| crystal | case | method | remark | result |
|---|---|---|---|---|
| hydroxylated (101) face of α-cristobalite SiO2 with 4.9 OH nm⁻² present as single silanols | band of the rock of CH3 bonded to N (mixed with the antisymmetric deformation of CH3 bonded to N; the highest in wavenumber of 3 such; 3 modes per cell) at the reacting site after the step La-O-H* + Hf(NMe2)4 → La-O-Hf(NMe2)3* + HNMe2 (earlier: LaCp3 binds at O-H and loses Cp as CpH, then H2O replaces the grafted group's Cp with OH, releasing CpH (twice)), 1.6 nm² supercell | r²SCAN+rVV10 | such values missed their lab check in r2SCAN+rVV10; other bonds also changed, which the equation doesn't show; the product may have lower forms | harmonic wavenumber of the band's lowest mode 1257 cm-1; harmonic wavenumber of the band's highest mode 1279 cm-1; harmonic wavenumber (as seen by a field normal to the surface) 1259 cm-1; harmonic wavenumber (as seen by a field parallel to the surface) 1276 cm-1 |
| interstitial O near the interface of amorphous ZrO2 on amorphous Al2O3 | 5.5 Å into the amorphous Al2O3 from interface 1, bonded to 2 Al + 1 O at charge 0, bonded to 4 Al at charge -2 | HSE06 | one site in one model; a metastable level; includes a wider rearrangement of the stack; this method missed its lab check | transition level above valence band of amorphous ZrO2 (-1/-2) 1.78 eV; transition level below conduction band of amorphous ZrO2 (-1/-2) 3.29 eV; transition level above valence band of amorphous Al2O3 (-1/-2) 1.64 eV; transition level below conduction band of amorphous Al2O3 (-1/-2) 3.80 eV |